r2SCAN+D4 predicts that rhombohedral GaSbO3 in R-3 has a density ρ of 5.40 g cm⁻³.
r2SCAN+rVV10 gives Sb2Se2S in Pnma a density ρ of 5.34 g cm⁻³, an energy relative to competing phases of 6 meV atom⁻¹ and a cohesive energy of the solid of 3.11 eV/atom.
r2SCAN+rVV10 gives tetragonal CuRuTi2P2 in P-4m2 a density ρ of 6.63 g cm⁻³, an energy relative to competing phases of 134 meV atom⁻¹, a cohesive energy of the solid of 5.50 eV/atom and a N(EF) of 0.73 per eV per atom.
DFT (r2SCAN) predicts that trigonal CuS2 in P-3 has a density ρ of 3.27 g cm⁻³, an energy relative to competing phases of 112 meV atom⁻¹, a cohesive energy of the solid of 3.35 eV/atom and a N(EF) of 0.66 per eV per atom. Experiment gives CuS2 (pyrite type, Pa-3) a density of 4.24 g/cm³.